compound; case; theory; remark; result
cyclo-CH(O)CHCHCHCH adsorbed on Mo(111); -; r2SCAN+rVV10//rev-vdW-DF2; the same calculation in rev-vdW-DF2 missed its lab check; formation energy (against H2O(g), CH4(g) and H2(g)) 4.23 eV
Si_ad on Ru(10-15); -; RPBE//rev-vdW-DF2; the same calculation in rev-vdW-DF2 missed its lab check; formation energy (against SiH4(g) and H2(g)) -1.95 eV
N_O in low-density a-InGaZnO4 (5.53 g/cm³); O site originally coordinated by Ga (1.85 Å) and two Zn (1.87, 1.97 Å), E_F at the CBM, referenced to ½N2 and ½O2; HISS; "a learned potential made the glass; not checked against measurements, and a related check on crystals missed; one site in one model"; "formation energy (charge +1) 5.90 eV; formation energy (charge -1) 4.30 eV"